Computed values

interstitial oxygen in amorphous InGaZnO₄ (site relaxing to an O–O peroxide dimer in the 0 charge state, with neighbors Ga at 1.94 Å and In at 2.21 Å on one end, In at 2.10 Å and Zn at 2.17 Å on the other) was studied in r2SCAN meta-GGA (remark: a learned potential made the glass; not checked against measurements, and a related check on crystals missed; one site in one model), where its charge-state transition level (0/2−) referenced to the VBM equals 0.19 eV. Within G₀W₀@r2SCAN + r2SCAN relaxation energies, N replacing O (NO) in tetragonal PbTiO₃ [P4mm] (2c site, 2-fold coordinated by titanium, average site–Ti distance 1.97 Å) (remark: the host's gap is unsure; not converged with the cell's size; not checked against measurements) is found to have a charge-state transition level (3+/2+) referenced to the VBM of 0.50 eV. Within HSE06 hybrid DFT, Re on Ga's site in wurtzite GaN [P63mc] (remark: spin-orbit coupling matters here, and is left out; less sure for a partly filled d or f shell; a charge may not be stable; the host's gap may be too narrow) is found to have a charge-state transition level (4+/3+) referenced to the VBM of 0.19 eV and a charge-state transition level (4+/3+) under the CBM of 3.02 eV. Au replacing Cd (AuCd) in CdTe was studied in r2SCAN+rVV10 with HSE06 band edges + a polaron self-interaction correction (remark: spin-orbit coupling matters here, and is left out; less sure for a partly filled d or f shell; may be too deep; this method missed its lab check), where its charge-state transition level (0/−) referenced to the VBM equals 0.56 eV and its charge-state transition level (0/−) under the CBM equals 1.01 eV. When CdTe (F-43m) is measured, the defect level above the valence band is 263 meV, or 0.263 eV (for Au, acceptor on Cd site, 1s3/2 ground state) and the defect level above the valence band is 263 meV, or 0.263 eV (for Au, acceptor, Cd site, photoluminescence). Within HSE06 hybrid DFT, a B interstitial defect (Bᵢ) in monoclinic GaAl₇N₈ [Cm] (atomically ordered alloy) (remark: a lower state may be missing; the host's gap may be too narrow; this method missed its lab check) is found to have a charge-state transition level (3+/2+) referenced to the VBM of 2.41 eV, a charge-state transition level (3+/2+) under the CBM of 2.82 eV, a charge-state transition level (2+/+) referenced to the VBM of 2.81 eV, a charge-state transition level (2+/+) under the CBM of 2.42 eV, a charge-state transition level (+/0) referenced to the VBM of 3.62 eV and a charge-state transition level (+/0) under the CBM of 1.61 eV. tin atom replacing sulfur in a free-standing 1T-SnS₂ monolayer was studied in r2SCAN+rVV10 (remark: the same atoms are lower as another defect; such values missed their lab check), where its charge-state transition level (2+/+) referenced to the VBM equals 0.38 eV, its charge-state transition level (2+/+) under the CBM equals 1.58 eV, its CTL (+2/+1) w.r.t. vacuum equals -6.74 eV, its charge-state transition level (+/0) referenced to the VBM equals 1.04 eV, its charge-state transition level (+/0) under the CBM equals 0.92 eV and its CTL (+1/0) w.r.t. vacuum equals -6.08 eV. Within DD-RSH-CAM, N replacing Se (NSe) in orthorhombic GeAsSe [Pnna] (remark: this method missed its lab check) is found to have a charge-state transition level (+/0) referenced to the VBM of 0.52 eV, a charge-state transition level (+/0) under the CBM of 1.96 eV, a charge-state transition level (0/−) referenced to the VBM of 1.00 eV and a charge-state transition level (0/−) under the CBM of 1.48 eV. A F interstitial defect (Fᵢ) in FeSi-type RuSi [P2₁3] was studied in r2SCAN with HSE06 band edges (remark: an unsure finite-size correction; a level near a band edge may be too shallow; a lower state may be missing; spin-orbit coupling matters here, and is left out; may be too deep; only probably shallow; this method missed its lab check), where its charge-state transition level (+/0) referenced to the VBM equals 0.62 eV and its charge-state transition level (+/0) under the CBM equals 0.12 eV. Within HSE06 + a hydrogenic model with r2SCAN's band mass, Cl replacing O (ClO) in monoclinic WO₃ [P2₁/c] (4e Wyckoff site, 2 W neighbours, mean distance 1.97 Å) (remark: the host's gap is unsure; this method missed its lab check) is found to have a charge-state transition level (+/0) referenced to the VBM of 3.10 eV and a charge-state transition level (+/0) under the CBM of 0.01 eV. Within HSE06 hybrid DFT, a Cu interstitial defect (Cuᵢ) in monoclinic HfO₂ [P2₁/c] (minimum-energy configuration at every charge state) (remark: not checked against measurements) is found to have a charge-state transition level (+/−) referenced to the VBM of 4.85 eV, a pressure coefficient of the (+1/-1) transition level relative to the valence band maximum of 14 meV/GPa and a pressure coefficient of EC − ε(+1/-1) of -14 meV/GPa. Within rev-vdW-DF2, the Mo vacancy–H adatom complex in freestanding monolayer 2H-MoTe₂ (remark: the same atoms are lower as another defect; such values missed their lab check) is found to have a charge-state transition level (+/0) referenced to the VBM of 0.09 eV, a charge-state transition level (+/0) under the CBM of 1.01 eV, a CTL (+1/0) w.r.t. vacuum of -4.99 eV, a charge-state transition level (0/−) referenced to the VBM of 0.68 eV, a charge-state transition level (0/−) under the CBM of 0.43 eV and a CTL (0/-1) w.r.t. vacuum of -4.40 eV. Within r2SCAN with HSE06 band edges, a C interstitial defect (Cᵢ) in zinc-blende GeSi [F4̄3m] (remark: a lower state may be missing) is found to have a charge-state transition level (+/0) referenced to the VBM of 0.36 eV, a charge-state transition level (+/0) under the CBM of 0.74 eV, a charge-state transition level (0/−) referenced to the VBM of 0.89 eV and a charge-state transition level (0/−) under the CBM of 0.21 eV. Within HISS, Au replacing Si (AuSi) in alpha-quartz SiO₂ [P3₂21] (M_tot = 1 μ_B at q = -2, M_tot = 0 μ_B at q = -3, metastable state at q = -2) (remark: an unsure charge correction; this method missed its lab check) is found to have a charge-state transition level (2−/3−) referenced to the VBM of 7.52 eV and a charge-state transition level (2−/3−) under the CBM of 1.45 eV. Within G₀W₀@r2SCAN + r2SCAN relaxation energies, Ge replacing Y (GeY) in cubic Y₂O₃ (Wyckoff 8a site, 6-fold coordinated by O, mean neighbour distance 2.28 Å) (remark: the host's gap may be too narrow; not converged with the cell's size; not checked against measurements) is found to have a charge-state transition level (+/−) referenced to the VBM of 3.94 eV. Within HSE06 hybrid DFT, a C–H defect pair (C_N–Hᵢ) in β-Si₃N₄ (minimum-energy configuration at every charge state) (remark: the pair may not be bound; not checked against measurements) is found to have a charge-state transition level (0/2−) referenced to the VBM of 4.60 eV, a pressure coefficient of the (0/-2) transition level relative to the valence band maximum of 11 meV/GPa and a pressure coefficient of EC − ε(0/-2) of 2 meV/GPa. Within r2SCAN+rVV10, Se adsorbed on free-standing monolayer 1T-ZrSe₂ (remark: the carrier is lower when delocalised; one charge is never the lowest in HSE06 (negative U); such values missed their lab check) is found to have a charge-state transition level (0/−) referenced to the VBM of 1.37 eV, a charge-state transition level (0/−) under the CBM of -0.53 eV, a CTL (0/-1) w.r.t. vacuum of -4.62 eV, a charge-state transition level (−/2−) referenced to the VBM of 0.66 eV, a charge-state transition level (−/2−) under the CBM of 0.18 eV and a CTL (-1/-2) w.r.t. vacuum of -5.33 eV.